Formula & Space group & System & Method & Remark & Result \\
\hline
Nb6WC2N5 & P1 & neutral N-on-C antisite (next to 6 Nb), 28-atom cell, from the pure elements & r2SCAN meta-GGA & - & defect formation energy -2.1 eV \\
Al$_{4}$Nb$_{2}$Y & I4/mmm & neutral niobium-on-aluminum antisite (Nb$_\text{Al}$), calculated in a cell of 28 atoms & DFT (PBEsol) & doubtful: the average over energy may be far from the value at the Fermi level itself, and can even change the other way & density of states within about 0.4 eV of the Fermi level 0.622 states/eV per atom \\